AlSiTe (space group R-3m) / a calculation of masses (PBEsol's bands fitted to HSE06's, without spin-orbit coupling) / HSE06 conduction-band complexity factor: 6.1 / n-type DOS effective mass md* at the HSE06 level: 2.35 m0 / HSE06 conduction-band effective mass in the light-mass direction: 0.68 m0 / largest principal electron effective mass (HSE06): 0.76 m0 / minimum same-k energy spacing from the lowest conduction band to the next near the conduction band minimum in HSE06: 0.05 eV / assured electron complexity factor (HSE06): 6.1
MgAlTe2Br (space group P3m1) / a calculation of masses (PBEsol's bands fitted to HSE06's, with spin-orbit coupling) / HSE06 conduction-band complexity factor: 10.0 / n-type DOS effective mass md* at the HSE06 level: 1.87 m0 / HSE06 conduction-band effective mass in the light-mass direction: 0.29 m0 / largest principal electron effective mass (HSE06): 2.10 m0 / minimum same-k energy spacing from the lowest conduction band to the next near the conduction band minimum in HSE06: 0.46 eV / assured electron complexity factor (HSE06): 10.0
Ca3AsBr3 (space group Pm-3m) / a calculation of masses (PBEsol's bands fitted to HSE06's, without spin-orbit coupling) / HSE06 conduction-band complexity factor: 3.7 / n-type DOS effective mass md* at the HSE06 level: 1.14 m0 / HSE06 conduction-band effective mass in the light-mass direction: 0.48 m0 / largest principal electron effective mass (HSE06): 0.48 m0 / minimum same-k energy spacing from the lowest conduction band to the next near the conduction band minimum in HSE06: 0.00 eV / assured electron complexity factor (HSE06): 3.7
wurtzite zinc oxide / HSE / HSE06 conduction-band complexity factor: 1.0 / n-type DOS effective mass md* at the HSE06 level: 0.25 m0 / HSE06 conduction-band effective mass in the light-mass direction: 0.25 m0 / largest principal electron effective mass (HSE06): 0.26 m0 / assured electron complexity factor (HSE06): 1.0 / assured conduction-band density of states effective mass at the HSE06 level: 0.25 m0